{"formula": "Y/V co-doped orthorhombic Pbcn HfO₂ with 6.25% Y and 6.25% V on the cation sites", "case": "stress-free, one quasi-random Hf28Y2V2O64 cell", "xc": "PBEsol", "remark": "not checked against measurements", "relative energy (polar Pca2_1 phase = 0) [meV per formula unit]": 35.1}
{"formula": "Al₂O₃ on the cation-terminated (001) face of In₀.₅Ga₀.₅As", "case": "In atom (bonded to 2 O at 2.15 to 2.21 Å and 2 As at 2.58 to 2.61 Å; 3.1 Å from the defect's centre; 0.6 Å into the In0.5Ga0.5As from the interface) at an O vacancy (charge +2; at the interface) in a stack", "xc": "r2SCAN ΔSCF on HSE06 geometries", "remark": "atoms' shifts narrowly missed their lab check; one small model of the interface; the alloy is an ordered stand-in", "ΔEB(In 3d) relative to the same atom in the defect-free system [eV]": 0.70}
{"formula": "W atom occupying an Cu site in amorphous Cu₅₀Zr₅₀", "case": "mean over sites", "xc": "r2SCAN", "remark": "not checked against measurements; a learned potential made the glass", "substitutional formation energy referenced to bulk W and bulk Cu [eV]": 1.26}
{"formula": "O-doped AlN (P63mc, 6.25% of N sites substituted, 3.0×10²¹ cm⁻³)", "case": "periodic array of neutral dopants, at the undoped r2SCAN lattice, no spin-orbit coupling", "xc": "r2SCAN", "remark": "the same calculation in HSE06 missed its lab check", "computed Δ(EC − EV) on doping for the host-like band edges [eV]": -0.520}
{"formula": "the gas-phase dissociative electron attachment e⁻ + YH(OiPr)2 → Y(OiPr)2 + H⁻", "xc": "ωB97M-V//ωB97X-D3(BJ)", "remark": "not checked against measurements", "thermodynamic energy threshold E_thr at 0 K [eV]": 2.27}
{"formula": "Si₀.₅Ge₀.₅(100), with OH on each dimer's Si and H on its Ge, on alternate sides of the row", "case": "band of the O-H stretch of OH bonded to Si (3 modes per cell) at the reacting site before the step O-H* + SiMe3(NMe2) → O-SiMe3* + HNMe2, 1.2 nm² cell", "xc": "r2SCAN+rVV10", "remark": "one random arrangement of the alloy", "lowest harmonic frequency in the band [cm⁻¹]": 3798, "harmonic vibrational frequency of the band's highest mode [cm⁻¹]": 3805}
{"formula": "amorphous In-Ga-Zn-O (In:Ga:Zn = 5:1:3)", "case": "O atom (bonded to 3 In and 1 Zn; 3.56 Å from the defect) at interstitial H (charge -1; as H on metal; nearest metals In at 2.0 Å, In at 2.0 Å, Zn at 2.6 Å, Zn at 3.0 Å and Ga at 3.2 Å)", "xc": "r2SCAN", "remark": "such values missed their lab check; a learned potential made the glass; usually not the lowest form at this charge", "NQCC C_Q for ¹⁷O [MHz]": 2.33, "quadrupolar asymmetry": 0.73}
{"formula": "WO₃", "sg": "P2₁/c", "case": "Au_W defect", "xc": "r2SCAN", "r_min(Au–O), charge state q = 0 [Å]": 1.92, "Au off-site displacement, q = 0 [Å]": 0.74, "r_min(Au–O), charge state q = -1 [Å]": 1.96, "Au off-site displacement, q = -1 [Å]": 0.19, "r_min(Au–O), charge state q = -3 [Å]": 1.96, "Au off-site displacement, q = -3 [Å]": 0.32}